r²SCAN run on Zr₃Zn₃N (Fd-3m), neutral Va(N) center, nitrogen chemical potential at its upper limit finished: formation energy = 4.42 eV
r²SCAN run on Ba₃ZnNb₂O₉ (P-3m1), neutral Va(Zn) center, zinc chemical potential at its upper limit finished: formation energy = 6.50 eV
r²SCAN run on EuCd₂P₂ (P-3m1), neutral Va(P) center, phosphorus chemical potential at its upper limit finished: formation energy = 2.58 eV
r²SCAN run on BaP2O6 (P21/c), neutral P vacancy, site 4e at 0.21 0.7 0.58, P-rich finished: formation energy = 10.32 eV
r²SCAN+U run on BaYMn₂O₅ (P4/nmm), neutral Va(O) center, 8j, frac. coords. 0.01 0.01 0.68, μ_O at the O-rich limit finished: formation energy = 4.20 eV
r²SCAN run on CaNi2P2 (I4/mmm), neutral Ni vacancy, Ni-rich finished: formation energy = 0.90 eV
r²SCAN run on orthorhombic LaInO₃, neutral Va(La) center, lanthanum chemical potential at its upper limit finished: formation energy = 12.80 eV
r²SCAN run on La₄Si₇ (C2/m), neutral Va(Si) center, 8j, frac. coords. 0.12 0.25 0.96, μ_Si at the Si-rich limit finished: formation energy = 0.22 eV
r²SCAN run on Ge₂ON₂ (Cmc2₁), neutral Va(Ge) center, germanium chemical potential at its upper limit finished: formation energy = 7.00 eV
r²SCAN+U run on VO(SeO3) (P21/c), neutral Se vacancy, Se-rich finished: formation energy = 1.79 eV
r²SCAN+rVV10 run on PHF₄ (P2₁/c), neutral Va(F) center, in the fluorine-rich limit, 4e position at fractional coordinates 0.06, 0.64, 0.92 finished: formation energy = 5.04 eV
r²SCAN run on Ge₃Si₁₃ (P1), neutral Va(Ge) center, 1a site (0.87, 0.67, 0.36), Ge-rich conditions (remark: ends as Si on Ge's site beside a vacancy of Si) finished: formation energy = 3.81 eV
r²SCAN run on monoclinic NiCo2Se4 (C2/m), neutral Ni vacancy, Ni-rich finished: formation energy = 0.19 eV
r²SCAN run on monoclinic WO₃ (P2₁/c), neutral Va(O) center, in the oxygen-rich limit, 4e position at fractional coordinates 0.21, 0.01, 1.0 finished: formation energy = 3.59 eV
r²SCAN run on Al₄SiO₈ (C2/m), neutral Va(Al) center, Wyckoff position 4i (0.46, 0, 0.28), Al-rich limit finished: formation energy = 12.58 eV
r²SCAN run on tetragonal SrTiO₃ (I4/mcm), neutral Va(O) center, 4a site (0, 0, 0.25), O-rich conditions finished: formation energy = 5.05 eV